Computed values

compound	symmetry	system	functional	result
intermetallic PrNiZn	P$\bar{6}$2m, No. 189	neutral V$_\text{Zn}$, Zn-rich regime	r²SCAN	unrelaxed defect formation energy 1.64 eV
intermetallic NiCu	P6$_3$/mmc, No. 194	neutral V$_\text{Ni}$, Ni-rich regime	r²SCAN	unrelaxed defect formation energy 1.47 eV
SrBiS$_2$F	P4/nmm, No. 129	neutral V$_\text{Sr}$, Sr-rich regime	r2SCAN+rVV10	unrelaxed defect formation energy 10.38 eV
PbSn3Te4	Cmmm	neutral Te vacancy, site 4i at 0 0.25 0, Te-rich	r2SCAN+rVV10	unrelaxed defect formation energy 2.91 eV
CoNb$_3$S$_6$ (cobalt niobium sulfide)	P6$_3$22, No. 182	neutral V$_\text{Nb}$, 4f (1/3, 2/3, z) with z = 0.5, Nb-rich chemical potentials	r²SCAN	unrelaxed defect formation energy 5.97 eV
epsilon-Cu$_3$Sb	-	neutral V$_\text{Sb}$, Sb-rich regime	r²SCAN	unrelaxed defect formation energy 1.33 eV
Ba$_2$Y(CO$_3$)$_2$F$_3$	Pbcn, No. 60	neutral V$_\text{C}$, C-rich regime	r²SCAN	unrelaxed defect formation energy 10.06 eV; change in total magnetic moment 0.0 Bohr magnetons
Cu3V4S8	Cm	neutral V vacancy, site 4b at 0.11 0.28 0.56, V-rich	r²SCAN	unrelaxed defect formation energy 4.26 eV